DFT results

At the DFT-PBEsol level, Ga substituting for P in CuPN2 (I-42d) (1 in 8) shows a net magnetic moment of the simulation cell (spin only) of 2 Bohr magnetons and a largest on-site spin moment of 0.205 Bohr magnetons.

At the DFT-r2SCAN level, chlorine substituting for oxygen in zircon gadolinium vanadate (sublattice concentration 1/24) shows a net magnetic moment of the simulation cell (spin only) of 43 Bohr magnetons and a largest on-site spin moment of 6.937 Bohr magnetons.

According to DFT (LDA), a neutral hafnium vacancy defect in HfSn2SiO8 (I-4m2, No. 119) (48-atom simulation cell) (remark: doubtful: the moment doesn't fit the electron count, so bands are partly filled on this k-mesh) has a net magnetic moment of the simulation cell (spin only) of 1.811 Bohr magnetons and a largest on-site spin moment of 0.320 Bohr magnetons.

At the BEEF-vdW level, arsenic substituting for tellurium in Cs6OTe2 (Fm-3m, No. 225) (12.5% As doping) shows a net magnetic moment of the simulation cell (spin only) of 1.003 Bohr magnetons.

At the DFT-r2SCAN level, iron substituting for gallium (site 2 of 3) in In3Ga3AlAs7 (Cm, No. 8) (sublattice concentration 1/9) shows a net magnetic moment of the simulation cell (spin only) of 5 Bohr magnetons and a largest on-site spin moment of 3.601 Bohr magnetons.

According to LDA+U, iron substituting for silicon in SiWO5 (C2/c, No. 15) (sublattice concentration 1/4) has a net magnetic moment of the simulation cell (spin only) of 4 Bohr magnetons and a largest on-site spin moment of 3.484 Bohr magnetons.

According to MS1, rhenium substituting for silicon (4-fold site) in benitoite-type BaSi4O9 (sublattice concentration 1/8) has a net magnetic moment of the simulation cell (spin only) of 0.999 Bohr magnetons and a largest on-site spin moment of 0.840 Bohr magnetons.

At the DFT-HSE06 level, gadolinium substituting for barium in Ruddlesden-Popper Ba2ZrO4 (sublattice concentration 1/10) (remark: doubtful) shows a net magnetic moment of the simulation cell (spin only) of 6.75 Bohr magnetons and a largest on-site spin moment of 6.852 Bohr magnetons.

At the r²SCAN+D3(BJ) level, a neutral Ga vacancy (site 4 of 4) in InGaPAs (R3m) (48-atom cell) (remark: doubtful: the moment doesn't fit the electron count, so bands are partly filled on this k-mesh) shows a net magnetic moment of the simulation cell (spin only) of 1.219 Bohr magnetons and a largest on-site spin moment of 0.408 Bohr magnetons.

According to DFT-r2SCAN, a neutral magnesium vacancy defect in Na2MgC2O6 (R-3, No. 148) (44-atom simulation cell) has a net magnetic moment of the simulation cell (spin only) of 2 Bohr magnetons and a largest on-site spin moment of 0.134 Bohr magnetons.

At the WC level, a neutral Nb-on-Y antisite in YNbO4 (P2/c) (24-atom cell) shows a net magnetic moment of the simulation cell (spin only) of 2 Bohr magnetons and a largest on-site spin moment of 0.801 Bohr magnetons.

According to RS-DDH, a neutral magnesium vacancy defect in MgMoF5 (C2/c, No. 15) (28-atom simulation cell) (remark: not the ground state) has a net magnetic moment of the simulation cell (spin only) of 10 Bohr magnetons and a largest on-site spin moment of 2.584 Bohr magnetons.

According to PBE0-1/3, germanium substituting for phosphorus (site 2 of 2) in GaAl6P4As3 (Imm2, No. 44) (sublattice concentration 1/8) (remark: doubtful) has a net magnetic moment of the simulation cell (spin only) of 0.500 Bohr magnetons and a largest on-site spin moment of 0.103 Bohr magnetons.

According to HISS, C substituting for N (site 2 of 4) in Ga5Al3N4P4 (R3m) (1 in 12) (remark: doubtful) has a net magnetic moment of the simulation cell (spin only) of 0.000 Bohr magnetons and a largest on-site spin moment of 0.106 Bohr magnetons.

According to DFT-HSE06, a substitutional aluminum dopant (site 1 of 2) in graphite (carbon) (P63/mmc, No. 194) (sublattice concentration 1/48) (remark: doubtful) has a net magnetic moment of the simulation cell (spin only) of 0.251 Bohr magnetons and a largest on-site spin moment of 0.016 Bohr magnetons.

At the DFT-PBEsol level, a neutral Al-on-Ni antisite in NiAl2O4 (Imma) (28-atom cell) shows a net magnetic moment of the simulation cell (spin only) of 5 Bohr magnetons and a largest on-site spin moment of 1.414 Bohr magnetons.